Relaxed structures from a DFT study of the etch step (*O)2SiF(OH) + HF(g) + NH3(g) → (*O)SiF2(OH) + *OH + NH3(g) (HF breaking the Si-O back bond, with NH3 as the proton's relay) on amorphous SiO2 with 4.1 OH per nm²

They can include metastable forms and reference structures, such as a clean host or a free molecule. Learned potentials proposed many of the starting structures, and made any amorphous part.

A slab (F2H15NO59Si29), relaxed in r2SCAN+rVV10 with the first 34 atoms held:
106
Lattice="12.0481 0 0 -0.1842 12.0409 0 0 0 27.5" pbc="T T F"
H 6.495 8.504 6
H 1.397 2.37 6.221
H 5.891 4.253 6.189
H 11.44 11.547 6.235
O 0.269 11.591 6.618
O 0.771 2.226 6.933
O 8.161 3.645 7.092
H 10.633 4.226 7.212
Si 6.606 3.958 7.436
Si 6.571 8.685 7.449
Si 0.771 0.764 7.654
O 7.192 10.182 7.743
H 2.94 4.14 7.884
Si 9.444 3.98 8.027
O 5.941 2.668 8.148
O 7.549 7.546 8.092
O 5.076 8.57 8.086
O 2.237 0.405 8.21
O 6.488 5.182 8.481
O 9.145 0.083 8.704
O 11.695 0.874 8.784
O 9.067 5.368 8.81
O 3.884 10.753 8.875
O 9.703 2.679 8.951
Si 7.654 6.183 8.968
Si 7.948 10.878 9
Si 3.326 0.06 9.347
Si 10.2 1.178 9.301
Si 4.285 9.267 9.312
O 8.806 9.659 9.647
O 2.968 8.441 9.835
O 6.863 11.426 10.101
O 5.329 9.28 10.562
O 2.308 11.819 10.685
Si 3.018 4.3 9.328
O 3.039 5.894 9.46
O 4.471 1.162 9.661
Si 5.365 2.511 9.664
O 4.376 3.736 10.001
O 1.799 3.606 10.147
O 7.308 6.462 10.516
Si 2.861 7.021 10.573
O 6.525 2.621 10.803
O 10.35 1.105 10.901
Si 9.182 9.478 11.221
O 1.416 6.761 11.268
O 10.658 10.031 11.493
O 11.732 3.284 11.559
O 4.133 7.036 11.591
Si 1.295 3.313 11.658
O 9.005 7.967 11.739
Si 7.091 11.497 11.708
O 9.04 3.178 11.775
Si 10.452 2.364 11.927
Si 4.977 8.404 11.926
O 7.96 0.865 12.046
Si 7.609 2.438 12.001
Si 7.668 7.07 11.966
Si 1.998 0.285 12.132
O 8.148 10.352 12.109
O 1.976 1.929 12.214
O 0.31 11.83 12.342
O 6.411 7.958 12.518
O 1.74 4.563 12.647
Si 1.178 6.114 12.74
O 5.835 11.348 12.712
Si 11.411 10.614 12.797
O 3.988 9.268 12.865
O 7.986 5.915 13.024
O 11.713 6.091 13.317
O 0.255 9.365 13.304
O 2.741 11.631 13.267
O 10.736 1.82 13.404
O 7.055 2.791 13.484
H 4.831 3.103 13.525
O 1.931 7.183 13.715
H 3.345 3.782 13.831
O 10.36 11.248 13.874
Si 3.363 10.285 13.963
N 4.127 3.274 14.24
Si 1.134 8.482 14.344
H 7.917 10.286 14.34
Si 5.934 11.338 14.373
Si 10.284 0.709 14.49
H 3.799 2.372 14.571
F 9.167 4.278 14.565
Si 8.494 5.719 14.557
O 8.74 1.045 14.817
O 6.168 0.823 14.884
Si 7.372 1.915 14.871
Si 11.299 6.47 14.87
O 9.716 6.744 14.882
O 2.269 9.498 14.874
O 7.138 10.409 14.889
O 4.542 10.754 14.938
H 4.671 3.881 15.12
O 0.054 7.819 15.356
O 7.368 5.958 15.64
H 6.531 5.443 15.721
O 11.206 0.779 15.813
O 11.773 5.219 15.788
F 5.316 4.446 15.99
O 7.345 2.821 16.178
H 6.582 3.432 16.286
H 11.05 1.502 16.424
H 11.943 5.394 16.715
